DFT results

HSE06 run on WNb11 (Immm, orthorhombic), -0.75% uniaxial strain along [010] finished: theoretical electronic band gap = 0.00 eV
PBEsol run on ordered CaZn2Al0.5Ga1.5 (C222, orthorhombic), on the lattice of Ca2Zn4AlSn3 finished: compression modulus = 27 GPa
r2SCAN run on Y4In2O (P21/m), +1% biaxial strain in the (001) plane finished: theoretical electronic band gap = 0.00 eV
r2SCAN run on ordered Mg0.75Cd0.25S (P-43m, cubic) finished: heat of formation = -1.44 eV atom⁻¹
rVV10 run on C5H5Br2N (Pca21, orthorhombic), at 6 GPa (remark: without LO-TO splitting) finished: highest-frequency Γ mode without LO–TO splitting = 3186 cm^-1
PBEsol run on TiZr4C4 (I4/m, tetragonal) finished: volume per atom = 13.6 A^3/atom
rVV10 run on beta-TaNO (P21/c), +2.25% shear strain between [001] and [010] finished: theoretical electronic band gap = 2.03 eV; vs observed: unstrained TaNO (P21/c): band gap 2.29 eV
r²SCAN+D3(BJ) run on C6H22Br4N2Sn (P-1, triclinic), at 2 GPa finished: cell parameter a = 6.473 Å, b lattice parameter = 7.350 Å, lattice constant c = 7.947 Å, ρ = 2.618 g cm⁻³, mean nearest-neighbour distance = 1.240 Å, shortest bond length from N to its first coordination sphere = 1.033 Å
SCAN run on ordered Tl2Cd0.5Hg0.5SiSe4 (P-42m, tetragonal) finished: electron effective mass = 0.42 mₑ
HSE06 run on CuTeBiSe (R3m, rhombohedral) finished: ρ = 6.425 g cm⁻³, mean nearest-neighbour distance = 2.644 Å
r²SCAN+SOC run on Al4Ir6Rh3Ag3 (Cm, monoclinic), at 6 GPa finished: average DOS within approximately ±0.4 eV of the Fermi level = 0.767 states/eV per atom
SCAN run on Hf4BP3 (Pm-3m) finished: average DOS within approximately ±0.2 eV of the Fermi level = 0.332 states/eV per atom